Calculated properties

In3NPAs (P3m1), neutral As vacancy (V_As), 24-atom supercell, referenced to the pure elements
functional: DFT-PBE
defect formation enthalpy ΔH_f: 1.29 eV

bcc tantalum metal, substitutional Mo (Mo_Ta), Mo doping level: 3.12%
functional: DFT-PBE
DOS within ~0.4 eV of E_F: 1.253 states/eV per atom